Crystal & Space group & System & Method & Remark & Result \\
\hline
TaGe & P6$_{3}$/mmc & - & r2SCAN & doubtful & mean Fermi velocity ⟨v$_{F}$⟩ 3.855 10⁵ m/s \\
Ir$_{2}$Cu & P2/m & - & EV93 & - & electronic DOS in a window of about ±0.2 eV centered on the Fermi energy 1.161 states/eV per atom \\
CoFe & C2/m & (001) biaxial strain, ε = +1.5% & PET-OMat-S (machine-learned potential) & - & strain energy per atom 2.222 meV per atom; mean biaxial stress (tension positive) -2.909 GPa \\
ordered Mg$_{0.25}$Zn$_{0.75}$O & Pmc2$_{1}$ & - & PBEsol & - & mean atomic volume 12 Å³/atom \\
C$_{14}$H$_{12}$N$_{2}$O$_{4}$ & P$\bar{1}$ & (001) biaxial strain, ε = -0.8% & r²SCAN+D3(BJ) & - & hole effective mass (harmonic mean over directions) 3.580 m_0; strain energy per atom 0.009 meV per atom; mean biaxial stress (tension positive) -0.089 GPa \\
Pb$_{3}$S$_{2}$Se & P6$_{3}$/mmc & - & PBEsol & - & hole effective mass (harmonic mean over directions) 0.242 m_0 \\
Re2SSeTe2 & R3m & - & LDA & doubtful: it relaxed to a cell whose proportions differ from the given one's by over 8% & electronic DOS in a window of about ±0.2 eV centered on the Fermi energy 0.729 states/eV per atom; largest atomic spin magnetic moment 0.000 Bohr magnetons \\
FeNi$_{2}$B & Pnma & (001) biaxial strain, ε = +0.5% & LDA & - & electronic DOS in a window of about ±0.4 eV centered on the Fermi energy 0.812 states/eV per atom; degree of spin polarisation around E$_{F}$ -47.97 %; largest atomic spin magnetic moment 2.227 Bohr magnetons \\